Simulation summary

dolomite-type MgSn(BO3)2 / DFT (r2SCAN) / lattice thermal conductivity in its best direction at 300 K by the Boltzmann equation in r2SCAN 17.65 W/(m K)
Ba4 F6 O1 in P42/nmc / DFT (r2SCAN) / lattice thermal conductivity in its best direction at 300 K by the Boltzmann equation in r2SCAN 4.31 W/(m K)
Ba1 C1 F2 O3 Zn1 in P63/m / DFT (r2SCAN) / lattice thermal conductivity in its best direction at 300 K by the Boltzmann equation in r2SCAN 1.97 W/(m K)
Cd2 Ge1 Se4 in I-42m / r2SCAN+rVV10 / lattice thermal conductivity in its best direction at 300 K by the Boltzmann equation in r2SCAN 3.55 W/(m K)
pretulite (ScPO4) / DFT (r2SCAN) / lattice thermal conductivity in its best direction at 300 K by the Boltzmann equation in r2SCAN 21.86 W/(m K)
Ag2 Ge1 Mg1 S4 in I-4 / r2SCAN+rVV10 / lattice thermal conductivity in its best direction at 300 K by the Boltzmann equation in r2SCAN 0.61 W/(m K)
Be1 Cd1 P4 Si2 in I-4 / DFT (r2SCAN) / lattice thermal conductivity in its best direction at 300 K by the Boltzmann equation in r2SCAN 20.57 W/(m K)
Cu4ZrTe4 in P-43m, temperature: 300 / DFT (r2SCAN) / lattice thermal conductivity in its best direction at 300 K by the Boltzmann equation in r2SCAN 3.58 W/(m K) / mean lattice thermal conductivity with one isotope of each element at 300 K by the Boltzmann equation in r2SCAN 3.61 W/(m K) / share of the heat-carrying phonons' scattering that is by four-phonon collisions at 300 K by the Boltzmann equation in r2SCAN 11.0 % / free path beyond which half of the heat is carried at 300 K by the Boltzmann equation in r2SCAN 85.4 nm / lattice thermal conductivity along a at 300 K by the Boltzmann equation in r2SCAN 3.58 W/(m K) / lattice thermal conductivity along b at 300 K by the Boltzmann equation in r2SCAN 3.58 W/(m K)
O9 Ta2 Zn4 in P-3c1 / DFT (r2SCAN) / lattice thermal conductivity in its best direction at 300 K by the Boltzmann equation in r2SCAN 3.10 W/(m K)
Al2 O12 Se3 in R-3 / DFT (r2SCAN) / lattice thermal conductivity in its best direction at 300 K by the Boltzmann equation in r2SCAN 2.53 W/(m K)
ordered Hg0.5Zn0.5S in R3m / DFT (r2SCAN) / lattice thermal conductivity in its best direction at 300 K by the Boltzmann equation in r2SCAN 2.00 W/(m K)
Y2Ti2O5S2 in I4/mmm / DFT (r2SCAN) / lattice thermal conductivity in its best direction at 300 K by the Boltzmann equation in r2SCAN 9.01 W/(m K)